Calculated properties

According to r2SCAN+rVV10, the Y₃Sn₇ (100) surface (#65) (6.5 Å film) (remark: doubtful: the cells may differ in a second way, such as a distortion that only some of them made, so their differences needn't come from the stated change) has a surface energy γ of 1.05 J m-2.
At the r2SCAN+SOC level, the Nb₂VAu₂ (001) surface (#139) (15.2 Å film) shows a surface energy γ of 1.58 J m-2.
At the PBEsol level, the (100) surface of HfPd2Cu (I4/mmm) (7.9 Å film) shows a surface energy γ of 2.25 J m-2.
According to HSE03, the (100) surface of YbFe4Ge2 (P42/mnm) (10.6 Å film) (remark: doubtful: it includes the strain energy of another functional's geometry) has a surface energy γ of 1.37 J m-2.